Simulation summary

Calculations on the reaction C3H8ClSi* + H2O → SiMe3Cl + OH* at a full inhibitor layer of chlorotrimethylsilane (bound by SiMe3Cl → SiC3H8Cl* + ½ H2; 2.5 per nm²) on Ru (0001), bare (A = 1.57 nm², P = 10 Pa) with transition-state theory on r2SCAN+rVV10 (remark: this method missed its lab check on layers' densities and losses; a barrierless path may exist; a higher saddle may lie on the way; includes a rearrangement of the surface; other bonds change too; some of the layer's molecules broke further as it was packed; the loss may only thin the layer) yield a log10 of the net rate per site in s⁻¹, ignoring competing reactions (150 °C) of 3.6, a log10 of the net rate per site in s⁻¹, ignoring competing reactions (250 °C) of 3.1, a log10 of the net rate per site in s⁻¹, ignoring competing reactions (350 °C) of 2.8 and a log10 of the net rate per site in s⁻¹, ignoring competing reactions (450 °C) of 2.5. With transition-state theory on r2SCAN+rVV10 (no better than guessing on published processes), we obtain for the initial uptake of MoOCl4 with no inhibitor on bare cubic TaN(100), distorted versus amorphous SiO2 with 4.1 OH per nm² (precursor supplied at 10 Pa) (remark: this method missed its lab check on sticking probabilities; first steps on ideal surfaces, not a film's selectivity; one patch of a glass that a learned potential made; the slab has a lower form; this approach missed its lab check on selectivity; uptake on TaN(100) may be too high) a log10 of the uptake rate on TaN(100) over that on SiO2 (250 °C) of 1.2, a log10 of the uptake rate on TaN(100) over that on SiO2 (400 °C) of 1.8 and a log10 of the uptake rate on TaN(100) over that on SiO2 (550 °C) of 2.3.